Calculated properties

| compound | space group | theory | remark | highest zone-center phonon frequency [cm-1] |
|---|---|---|---|---|
| tetragonal LiZn2GaMg | No. 119 | DFT-HSE06 | without LO-TO splitting | 266 |